Relaxed structures from a DFT study of these cases:
- a Ga dangling bond (backed by two As and one O) with added OH near the interface of Al2O3 on cation-terminated In0.5Ga0.5As(001)
- a Ga dangling bond (backed by two As and one O) near the interface of Al2O3 on cation-terminated In0.5Ga0.5As(001)

They can include metastable forms and reference structures, such as a clean host or a free molecule. Learned potentials proposed many of the starting structures, and made any amorphous part.

A periodic cell (Al58As48Ga28H2In28O99), relaxed in r2SCAN:
263
Lattice="11.849 0 0 0 11.7451 0 0.4268 0.5867 31.418" pbc="T T T"
In 0.425 0.113 0.022
Ga 9.091 3.125 0.106
O 7.89 10.582 0.105
In 11.431 6.602 0.269
In 6.176 0.064 0.432
Ga 2.567 3.28 0.361
Ga 2.91 9.185 0.847
Ga 8.972 9.259 0.834
As 4.378 4.693 1.451
As 7.659 1.806 1.672
As 10.253 4.712 1.661
As 7.52 7.453 1.736
As 1.551 7.474 1.814
As 1.586 1.618 1.892
As 10.542 10.764 1.881
As 4.429 10.656 1.986
In 5.914 3.248 3.069
Ga 3.086 6.052 3.147
Ga 9.023 0.347 3.23
In 11.85 3.227 3.172
Ga 8.877 6.071 3.24
In 5.991 8.966 3.268
In 0.079 9.107 3.315
Ga 3.006 0.336 3.412
As 1.688 4.633 4.635
As 7.631 10.529 4.625
As 4.459 1.796 4.724
As 10.289 1.817 4.741
As 7.512 4.621 4.683
As 4.33 7.565 4.696
As 10.294 7.565 4.673
As 1.688 10.529 4.798
In 6.037 0.238 6.137
In 0.094 6.126 6.122
Ga 8.959 9.068 6.133
In 11.898 0.3 6.175
Ga 3.041 3.219 6.164
Ga 8.905 3.221 6.193
In 5.977 6.136 6.162
Ga 3.032 9.054 6.218
As 1.676 1.754 7.632
As 4.388 4.676 7.643
As 10.322 4.679 7.615
As 1.655 7.592 7.648
As 7.584 7.624 7.615
As 4.422 10.541 7.63
As 10.308 10.539 7.616
As 7.585 1.722 7.654
Ga 3.042 0.272 9.083
Ga 8.965 0.257 9.104
In 5.992 3.21 9.113
In 11.911 3.209 9.107
Ga 3.032 6.135 9.101
Ga 8.97 6.16 9.071
In 5.998 9.078 9.121
In 11.898 9.077 9.099
As 1.653 10.559 10.542
As 4.395 1.739 10.568
As 10.334 1.719 10.579
As 1.651 4.705 10.566
As 7.612 4.703 10.55
As 4.408 7.575 10.573
As 10.328 7.588 10.578
As 7.606 10.54 10.579
In 6.043 0.312 12.035
Ga 3.021 3.233 11.997
Ga 8.983 3.239 12.01
Ga 2.999 9.05 11.968
Ga 8.956 9.047 12.033
In 11.931 0.26 12.077
In 6.04 6.151 12.079
In 11.931 6.151 12.095
As 4.389 10.513 13.358
As 1.65 1.829 13.485
As 7.626 1.826 13.493
As 4.407 4.66 13.486
As 10.31 10.491 13.5
As 10.353 4.647 13.553
As 7.648 7.597 13.579
As 1.662 7.66 13.551
Ga 3.072 0.285 14.748
Ga 8.992 0.307 14.891
Ga 3.053 6.135 14.931
In 5.988 9.156 14.899
In 5.966 3.207 15.016
In 11.932 3.228 15.115
Ga 9.016 6.079 15.069
In 11.807 9.007 15.075
As 1.61 10.72 16.211
As 4.5 1.477 16.333
As 7.463 10.784 16.307
As 4.501 7.577 16.378
As 10.375 1.587 16.502
As 7.645 4.557 16.529
As 1.773 4.728 16.487
As 10.382 7.45 16.686
Ga 2.912 9.076 17.407
Ga 8.771 9.139 17.499
Ga 3.08 2.927 17.623
In 6.427 6.47 17.791
In 0.439 0.497 18.035
Ga 8.889 2.836 18.004
O 1.538 8.027 18.148
In 6.096 0.415 18.291
In 0.509 6.21 18.311
O 7.389 8.191 18.388
O 1.631 2.144 18.578
O 7.872 1.509 18.925
O 4.355 3.349 18.93
H 9.659 3.729 19.011
O 2.836 10.046 19.086
O 8.774 10.191 19.122
O 3.39 6.039 19.498
O 4.35 0.722 19.6
Al 1.377 9.012 19.585
O 5.751 10.277 19.673
O 0.751 4.643 19.76
Al 4.603 4.856 19.774
O 6.091 5.853 19.781
Al 7.247 9.325 19.761
O 11.525 9.357 19.828
O 11.704 11.782 19.973
Al 1.178 2.975 20.067
Al 10.224 10.668 20.133
Al 4.064 10.809 20.15
O 11.821 6.978 20.466
Al 4.4 2.266 20.576
Al 8.052 1.489 20.748
O 11.5 2.52 20.821
O 6.307 2.214 20.893
O 2.296 8.34 20.941
Al 3.13 6.832 20.983
O 9.617 0.508 21.119
O 2.63 2.951 21.079
Al 0.493 5.53 21.248
O 7.234 8.23 21.19
Al 11.043 8.36 21.334
O 4.79 4.04 21.358
Al 6.234 6.734 21.351
O 9.629 9.56 21.411
O 8.605 3.112 21.496
Al 11.472 0.872 21.657
O 3.237 10.634 21.806
Al 6.744 3.703 21.9
O 7.381 11.937 21.911
Al 10.334 3.298 21.95
O 2.159 5.68 21.983
O 4.586 6.956 21.97
O 4.333 1.221 22.178
O 10.999 4.922 22.235
O 6.965 5.454 22.343
O 1.3 0.938 22.409
Al 3.102 4.096 22.428
O 9.939 7.408 22.469
Al 8.535 8.568 22.491
O 0.377 9.071 22.518
Al 2.195 9.266 22.465
Al 6.019 1.104 22.599
Al 9.016 11.507 22.808
Al 2.919 12.113 22.852
O 10.901 11.456 23.042
O 11.061 2.316 23.246
O 6.558 2.711 23.35
Al 10.324 6.046 23.493
O 1.651 3.759 23.611
O 2.916 8.115 23.63
O 4.198 4.779 23.668
O 8.587 9.976 23.668
Al 1.107 2.067 23.822
Al 3.841 6.577 23.786
O 7.643 7.694 23.822
Al 11.847 10.236 23.819
O 8.872 1.188 23.941
Al 7.317 5.994 24.029
O 1.834 10.348 24.066
O 8.989 5.18 24.225
O 6.204 0.465 24.355
O 2.838 1.291 24.397
O 11.802 6.367 24.441
Al 7.361 1.784 24.594
Al 1.233 5.114 24.74
O 5.317 6.812 24.72
Al 10.361 1.676 24.895
Al 8.211 8.942 25.09
Al 2.443 8.995 25.097
Al 5.066 4.688 25.221
O 6.835 4.795 25.237
O 11.061 9.559 25.236
O 12.142 1.482 25.267
O 2.681 5.948 25.255
O 6.387 9.539 25.376
O 9.512 7.558 25.54
Al 8.568 4.14 25.694
Al 11.445 7.777 25.704
O 10.268 3.362 25.763
Al 6.091 11.219 25.819
Al 3.721 1.483 25.949
O 4.626 3.072 25.927
Al 5.431 8.156 25.883
O 7.852 2.524 26.066
O 9.775 0.491 26.247
O 1.285 8.324 26.213
O 3.768 8.757 26.214
O 1.084 4.308 26.325
O 4.586 11.769 26.522
O 8.628 9.688 26.691
Al 10.319 10.512 26.694
Al 0.808 1.075 26.884
O 4.58 5.383 26.898
Al 2.675 5.11 27.04
Al 9.414 6.641 27.043
O 11.178 6.569 27.045
Al 11.447 3.664 27.074
O 6.601 7.477 27.078
O 12.13 11.197 27.067
O 2.45 1.532 27.211
O 8.768 5.027 27.246
O 6.978 12.021 27.164
Al 8.477 1.255 27.337
Al 2.634 8.105 27.597
Al 4.918 3.67 27.699
O 11.546 2.075 27.865
O 1.952 6.46 27.987
Al 7.66 8.824 28.025
Al 5.631 6.335 28.125
O 10.857 9.436 28.195
O 5 2.064 28.305
O 3.193 3.858 28.268
Al 5.452 12.092 28.318
Al 12.141 6.202 28.441
O 4.194 7.57 28.412
O 8.841 2.637 28.534
O 6.316 4.619 28.464
O 8.893 7.446 28.457
O 6.094 9.714 28.455
Al 12.229 10.422 28.615
Al 8.051 4.198 28.704
O 11.75 4.498 28.678
O 1.994 9.55 28.682
O 9.239 12.017 28.774
Al 3.2 2.041 28.916
Al 10.524 1.421 29.2
O 3.794 11.932 29.207
Al 10.02 8.463 29.445
Al 5.216 8.571 29.436
O 8.466 9.479 29.515
O 6.21 7.117 29.743
O 11.463 7.179 29.675
O 11.698 11.748 29.72
Al 3.056 10.501 29.756
Al 8.086 11.136 29.757
O 6.555 12.042 29.808
O 1.624 2.089 29.878
Al 0.604 3.513 30.002
O 8.343 4.731 30.426
O 10.859 2.671 30.571
O 4.192 9.385 30.587
O 4.031 2.727 30.659
O 1.479 4.62 31.05
H 4.136 1.915 31.171
O 10.462 8.791 31.178
O 2.147 10.802 31.236
In 6.977 6.195 31.405

A periodic cell (Al58As48Ga28H2In28O99), relaxed in r2SCAN:
263
Lattice="11.849 0 0 0 11.7451 0 0.4268 0.5867 31.418" pbc="T T T"
In 0.461 0.107 0.036
Ga 9.075 3.11 0.098
O 7.848 10.574 0.131
In 11.415 6.59 0.271
In 6.085 0.042 0.428
Ga 2.581 3.272 0.364
Ga 2.904 9.162 0.844
Ga 8.955 9.261 0.84
As 4.388 4.695 1.456
As 7.627 1.777 1.642
As 10.24 4.694 1.658
As 1.538 7.459 1.812
As 7.522 7.451 1.755
As 1.606 1.618 1.889
As 10.54 10.762 1.87
As 4.41 10.615 2.012
In 5.921 3.237 3.064
Ga 9.006 0.339 3.211
In 11.847 3.208 3.159
Ga 3.074 6.042 3.15
Ga 8.877 6.055 3.245
In 5.984 8.948 3.286
In 0.071 9.102 3.31
Ga 3.003 0.323 3.414
As 1.679 4.617 4.632
As 7.628 10.52 4.623
As 4.459 1.786 4.719
As 10.277 1.806 4.728
As 7.508 4.609 4.686
As 4.321 7.546 4.705
As 10.292 7.557 4.672
As 1.677 10.521 4.799
In 6.035 0.23 6.135
In 0.091 6.116 6.119
Ga 8.955 9.059 6.131
In 11.884 0.292 6.168
Ga 3.037 3.206 6.159
Ga 8.904 3.21 6.19
In 5.97 6.12 6.166
Ga 3.024 9.044 6.218
As 1.669 1.743 7.625
As 4.382 4.66 7.644
As 10.319 4.669 7.612
As 1.649 7.581 7.648
As 7.579 7.614 7.612
As 4.417 10.531 7.627
As 10.302 10.529 7.616
As 7.583 1.711 7.653
Ga 8.961 0.247 9.103
Ga 3.037 0.262 9.078
In 5.989 3.198 9.112
In 11.909 3.199 9.103
Ga 3.028 6.124 9.099
Ga 8.966 6.15 9.067
In 5.993 9.068 9.117
In 11.893 9.067 9.097
As 7.609 4.694 10.547
As 1.649 10.549 10.539
As 4.39 1.728 10.565
As 10.331 1.71 10.576
As 1.647 4.695 10.564
As 4.405 7.565 10.57
As 10.323 7.578 10.575
As 7.601 10.53 10.577
In 6.039 0.303 12.032
Ga 3.018 3.224 11.993
Ga 8.98 3.23 12.007
Ga 2.995 9.041 11.964
Ga 8.952 9.038 12.029
In 11.928 0.251 12.074
In 6.037 6.142 12.075
In 11.927 6.142 12.091
As 4.385 10.504 13.355
As 1.647 1.821 13.482
As 7.622 1.817 13.489
As 10.349 4.638 13.549
As 4.404 4.651 13.483
As 1.659 7.651 13.548
As 10.306 10.483 13.496
As 7.645 7.589 13.576
Ga 3.07 0.278 14.743
Ga 8.989 0.299 14.886
Ga 3.05 6.128 14.927
In 5.986 9.149 14.895
In 5.963 3.2 15.012
In 11.929 3.221 15.111
Ga 9.013 6.071 15.065
In 11.804 8.999 15.071
As 1.608 10.712 16.205
As 4.497 1.47 16.33
As 7.461 10.778 16.303
As 4.499 7.57 16.373
As 10.371 1.58 16.497
As 7.642 4.55 16.526
As 1.77 4.721 16.484
As 10.379 7.443 16.682
Ga 2.911 9.07 17.401
Ga 8.768 9.133 17.494
Ga 3.078 2.922 17.621
In 6.426 6.465 17.787
In 0.438 0.493 18.026
Ga 8.887 2.83 17.999
O 1.537 8.021 18.144
In 6.095 0.41 18.286
In 0.506 6.206 18.306
O 7.387 8.186 18.384
O 1.629 2.139 18.576
O 7.87 1.505 18.923
O 4.354 3.345 18.927
H 9.658 3.722 19.008
O 2.836 10.042 19.08
O 8.772 10.186 19.116
O 3.39 6.035 19.493
O 4.35 0.719 19.599
Al 1.377 9.008 19.58
O 5.751 10.273 19.67
O 0.747 4.638 19.756
Al 4.602 4.852 19.77
O 6.091 5.849 19.778
Al 7.246 9.32 19.756
O 11.526 9.354 19.823
O 11.701 11.779 19.964
Al 1.176 2.97 20.065
Al 10.223 10.664 20.127
Al 4.063 10.805 20.145
O 11.82 6.975 20.461
Al 4.4 2.263 20.574
Al 8.051 1.488 20.745
O 11.5 2.516 20.825
O 6.307 2.213 20.891
O 2.296 8.338 20.936
Al 3.129 6.829 20.978
O 9.616 0.506 21.114
O 2.629 2.948 21.076
Al 0.491 5.528 21.243
O 7.233 8.228 21.187
Al 6.233 6.731 21.346
Al 11.043 8.358 21.329
O 4.788 4.038 21.356
O 9.628 9.556 21.405
O 8.606 3.109 21.496
Al 11.472 0.864 21.645
O 3.233 10.634 21.8
Al 6.745 3.702 21.898
O 7.383 11.939 21.913
Al 10.334 3.296 21.954
O 2.158 5.678 21.978
O 4.584 6.954 21.964
O 4.333 1.22 22.178
O 10.999 4.921 22.233
O 6.966 5.454 22.341
O 1.296 0.939 22.404
Al 3.1 4.094 22.424
O 9.939 7.406 22.466
Al 8.535 8.568 22.487
O 0.377 9.068 22.514
Al 2.194 9.264 22.459
Al 6.019 1.103 22.6
Al 9.018 11.509 22.807
Al 2.915 12.112 22.846
O 10.903 11.455 23.032
O 11.059 2.325 23.258
O 6.56 2.711 23.349
Al 10.323 6.045 23.489
O 1.65 3.758 23.608
O 2.916 8.114 23.624
O 4.196 4.778 23.663
O 8.591 9.976 23.663
Al 1.097 2.068 23.817
Al 3.841 6.578 23.781
O 7.646 7.697 23.821
Al 11.847 10.236 23.814
O 8.879 1.184 23.948
Al 7.318 5.996 24.027
O 1.834 10.347 24.061
O 8.991 5.181 24.226
O 6.209 0.466 24.356
O 2.833 1.288 24.393
O 11.8 6.369 24.438
Al 7.366 1.785 24.593
Al 1.23 5.114 24.735
O 5.319 6.817 24.71
Al 10.36 1.685 24.908
Al 8.214 8.946 25.087
Al 2.443 8.994 25.091
Al 5.069 4.683 25.209
O 6.834 4.796 25.232
O 2.678 5.95 25.248
O 11.063 9.564 25.234
O 12.143 1.487 25.271
O 6.391 9.543 25.375
O 9.513 7.565 25.54
Al 8.567 4.146 25.699
Al 11.443 7.778 25.701
O 10.268 3.369 25.781
Al 6.103 11.225 25.823
Al 3.715 1.479 25.937
O 4.637 3.06 25.918
Al 5.434 8.159 25.877
O 7.854 2.528 26.062
O 1.285 8.325 26.209
O 3.77 8.757 26.208
O 9.781 0.501 26.266
O 1.08 4.312 26.321
O 4.6 11.787 26.524
O 8.632 9.697 26.686
Al 10.324 10.517 26.692
Al 0.818 1.077 26.884
O 4.584 5.383 26.88
Al 2.671 5.114 27.029
O 11.174 6.572 27.046
Al 9.409 6.653 27.045
Al 11.455 3.666 27.085
O 6.602 7.478 27.074
O 12.139 11.199 27.064
O 2.46 1.531 27.213
O 8.745 5.047 27.245
O 6.987 12.029 27.171
Al 8.481 1.273 27.354
Al 2.637 8.105 27.592
Al 4.909 3.671 27.669
O 11.564 2.076 27.877
O 1.953 6.462 27.98
Al 7.66 8.841 28.022
Al 5.627 6.339 28.12
O 3.191 3.855 28.239
O 10.86 9.448 28.198
O 5.024 2.088 28.347
Al 5.455 12.097 28.316
Al 12.142 6.209 28.441
O 4.196 7.565 28.407
O 6.087 9.714 28.442
O 8.813 2.66 28.529
O 6.29 4.619 28.483
O 8.892 7.462 28.458
Al 0.397 10.418 28.609
Al 8.037 4.217 28.704
O 11.761 4.503 28.686
O 2.005 9.545 28.676
O 9.248 12.044 28.807
Al 3.211 2.031 28.937
Al 10.568 1.401 29.218
O 3.793 11.926 29.178
Al 10.018 8.476 29.446
Al 5.219 8.571 29.429
O 8.467 9.502 29.508
O 6.213 7.12 29.74
O 11.467 7.193 29.672
O 11.736 11.748 29.721
Al 3.068 10.5 29.752
Al 8.089 11.156 29.781
O 6.548 12.043 29.806
O 1.659 2.109 29.913
Al 0.613 3.523 30.018
H 4.906 3.118 30.406
O 8.33 4.739 30.429
O 10.867 2.67 30.57
O 4.048 2.752 30.648
O 4.201 9.384 30.585
O 1.48 4.626 31.073
O 10.441 8.783 31.185
O 2.151 10.784 31.229
In 6.986 6.222 31.414

A periodic cell (Al58As48Ga28H2In28O99), relaxed in r2SCAN:
263
Lattice="11.849 0 0 0 11.7451 0 0.4268 0.5867 31.418" pbc="T T T"
In 6.57 5.662 0.01
In 0.491 0.092 0.09
Ga 9.13 3.131 0.077
O 7.824 10.668 0.209
In 5.844 0.381 0.341
In 11.384 6.736 0.298
Ga 2.838 3.142 0.431
Ga 2.951 9.195 0.882
Ga 8.931 9.353 0.857
As 4.455 4.737 1.516
As 7.668 1.793 1.612
As 10.311 4.725 1.625
As 1.572 7.487 1.824
As 7.571 7.471 1.754
As 1.678 1.595 1.918
As 10.574 10.777 1.901
As 4.474 10.656 2.003
In 0.071 3.238 3.133
In 6.012 3.268 3.072
Ga 9.028 0.375 3.198
Ga 3.116 6.072 3.17
Ga 8.93 6.069 3.235
In 6.037 8.987 3.264
In 0.118 9.121 3.336
Ga 3.054 0.289 3.445
As 1.723 4.638 4.639
As 7.67 10.547 4.624
As 4.507 1.806 4.707
As 10.324 1.842 4.704
As 7.57 4.64 4.702
As 4.366 7.594 4.7
As 10.329 7.572 4.678
As 1.709 10.531 4.84
In 6.068 0.251 6.131
In 0.126 6.129 6.122
Ga 8.988 9.08 6.13
In 11.907 0.324 6.166
Ga 3.084 3.215 6.153
Ga 8.958 3.228 6.19
In 6.005 6.149 6.156
Ga 3.064 9.055 6.238
As 7.624 1.728 7.648
As 1.704 1.761 7.624
As 4.42 4.679 7.637
As 10.358 4.686 7.622
As 7.612 7.633 7.614
As 10.334 10.549 7.615
As 4.455 10.553 7.634
As 1.684 7.589 7.656
Ga 3.065 0.276 9.077
Ga 8.988 0.26 9.103
In 6.022 3.21 9.101
In 11.943 3.21 9.106
Ga 3.06 6.13 9.1
Ga 8.994 6.164 9.067
In 6.023 9.081 9.119
In 11.922 9.081 9.092
As 7.634 4.705 10.546
As 1.675 10.561 10.539
As 4.418 1.744 10.561
As 10.358 1.722 10.577
As 1.677 4.705 10.569
As 4.431 7.577 10.571
As 10.349 7.594 10.574
As 7.628 10.543 10.579
In 6.057 0.311 12.027
Ga 3.043 3.231 11.994
Ga 9 3.238 12.004
Ga 3.015 9.048 11.962
Ga 8.972 9.045 12.029
In 11.948 0.257 12.071
In 6.057 6.147 12.073
In 11.947 6.151 12.086
As 4.403 10.511 13.352
As 1.666 1.826 13.481
As 7.638 1.824 13.487
As 10.366 4.648 13.546
As 4.423 4.659 13.485
As 1.676 7.656 13.548
As 10.324 10.489 13.496
As 7.662 7.593 13.577
Ga 3.084 0.279 14.741
Ga 8.998 0.3 14.881
Ga 3.062 6.129 14.927
In 5.992 9.144 14.892
In 5.977 3.201 15.009
In 11.94 3.224 15.102
Ga 9.025 6.074 15.063
In 11.814 8.999 15.067
As 1.62 10.71 16.2
As 4.503 1.478 16.329
As 7.466 10.775 16.297
As 4.505 7.569 16.378
As 10.376 1.587 16.488
As 7.653 4.55 16.527
As 1.776 4.721 16.484
As 10.386 7.445 16.682
Ga 2.909 9.064 17.404
Ga 8.762 9.123 17.489
Ga 3.076 2.92 17.621
In 6.425 6.452 17.792
In 0.437 0.493 18.004
Ga 8.891 2.83 17.995
O 1.535 8.016 18.148
In 6.095 0.404 18.273
In 0.505 6.199 18.304
O 7.386 8.175 18.385
O 1.63 2.132 18.581
O 7.866 1.505 18.915
O 4.345 3.347 18.935
H 9.664 3.71 19.013
O 2.829 10.035 19.083
O 8.759 10.178 19.111
O 3.381 6.038 19.508
O 4.347 0.715 19.59
Al 1.372 9 19.584
O 5.743 10.264 19.67
O 0.748 4.63 19.761
Al 4.591 4.854 19.78
O 6.082 5.846 19.788
Al 7.237 9.309 19.754
O 11.52 9.344 19.83
O 11.679 11.769 19.934
Al 1.172 2.962 20.068
Al 10.209 10.645 20.114
Al 4.058 10.802 20.138
O 11.812 6.966 20.465
Al 4.4 2.262 20.563
Al 8.044 1.486 20.734
O 11.49 2.507 20.825
O 6.303 2.217 20.883
O 2.286 8.335 20.947
Al 3.122 6.829 20.994
O 9.604 0.497 21.101
O 2.622 2.94 21.086
Al 0.49 5.522 21.243
O 7.218 8.221 21.191
Al 11.03 8.346 21.331
O 4.779 4.037 21.367
Al 6.221 6.726 21.358
O 9.612 9.543 21.399
O 8.597 3.106 21.491
Al 11.451 0.84 21.605
O 3.211 10.634 21.794
Al 10.322 3.294 21.945
Al 6.738 3.701 21.894
O 7.378 11.94 21.909
O 2.152 5.673 21.99
O 4.575 6.944 21.986
O 4.337 1.213 22.156
O 10.991 4.919 22.226
O 6.962 5.449 22.349
O 1.266 0.936 22.372
Al 3.094 4.088 22.435
O 9.922 7.396 22.473
Al 8.52 8.558 22.488
O 0.358 9.054 22.519
Al 2.175 9.262 22.47
Al 6.018 1.105 22.593
Al 9.009 11.5 22.8
Al 2.898 12.133 22.792
O 10.891 11.445 23.008
O 11.026 2.351 23.272
O 6.556 2.711 23.345
Al 10.314 6.029 23.486
O 1.625 3.756 23.608
O 2.894 8.107 23.636
O 4.18 4.761 23.693
O 8.573 9.968 23.66
Al 1.047 2.071 23.778
Al 3.814 6.567 23.801
O 7.626 7.686 23.827
Al 11.822 10.226 23.812
O 8.87 1.161 23.959
Al 7.325 5.98 24.033
O 1.8 10.334 24.072
O 8.988 5.169 24.24
O 2.821 1.303 24.33
O 6.2 0.475 24.353
O 11.772 6.357 24.457
Al 7.363 1.791 24.591
Al 1.203 5.103 24.743
O 5.276 6.809 24.751
Al 10.329 1.701 24.923
Al 8.188 8.943 25.088
Al 2.406 8.983 25.102
O 12.109 1.444 25.224
Al 5.058 4.694 25.244
O 11.032 9.558 25.233
O 6.823 4.806 25.252
O 2.648 5.941 25.261
O 6.364 9.547 25.371
O 9.484 7.572 25.569
Al 8.563 4.155 25.734
Al 11.411 7.765 25.718
Al 3.727 1.47 25.842
O 10.268 3.375 25.831
Al 6.114 11.235 25.823
Al 5.401 8.171 25.892
O 4.652 3.04 25.959
O 7.86 2.531 26.054
O 1.251 8.31 26.222
O 3.732 8.763 26.224
O 9.777 0.517 26.306
O 1.063 4.296 26.328
O 4.607 11.818 26.506
O 8.594 9.724 26.677
Al 10.297 10.515 26.686
Al 0.761 1.04 26.824
O 4.538 5.362 26.92
Al 2.632 5.099 27.043
O 2.421 1.48 27.079
Al 11.457 3.67 27.137
O 11.141 6.561 27.08
Al 9.374 6.68 27.083
O 6.565 7.503 27.096
O 12.129 11.165 27.054
O 6.979 12.053 27.183
O 8.707 5.079 27.269
Al 8.477 1.3 27.398
Al 2.612 8.089 27.603
Al 4.87 3.659 27.721
O 11.596 2.059 27.886
O 1.928 6.451 27.997
Al 7.617 8.904 28.028
Al 5.599 6.349 28.142
O 3.126 3.783 28.23
O 10.813 9.469 28.198
Al 5.446 12.036 28.32
O 4.172 7.566 28.423
O 6.01 9.763 28.41
O 4.938 2.079 28.48
O 8.743 2.705 28.531
O 6.249 4.625 28.508
Al 12.117 6.221 28.482
O 8.846 7.518 28.476
Al 12.232 10.392 28.604
Al 3.094 1.877 28.711
Al 8 4.252 28.733
O 11.833 4.493 28.74
O 1.966 9.501 28.701
O 9.255 12.106 28.886
O 3.73 11.852 29.084
Al 10.658 1.362 29.265
Al 5.201 8.587 29.428
Al 9.962 8.531 29.461
O 8.408 9.577 29.514
O 6.205 7.147 29.747
O 11.427 7.221 29.694
O 11.799 11.729 29.73
Al 3.033 10.456 29.768
O 6.512 12.061 29.812
O 1.788 2.047 29.912
Al 8.084 11.235 29.887
Al 0.775 3.503 30.039
H 4.911 2.617 30.207
O 8.356 4.78 30.436
O 10.973 2.661 30.574
O 4.198 9.385 30.598
O 1.764 4.498 31.075
O 4.701 2.586 31.164
O 10.424 8.884 31.172
O 2.169 10.778 31.259
